Calculated properties

With DFT (r2SCAN), we obtain for Zn₂₇Se₂₆ in Imm2 (treated as non-magnetic) a cell volume per atom of 23 A^3/atom.